Q: What does r2SCAN+rVV10 give for PdAu [R-3m]?
A: The DOS near EF (about ±0.2 eV) is 0.630 states/eV per atom and the average Fermi velocity is 5.192 10⁵ m/s.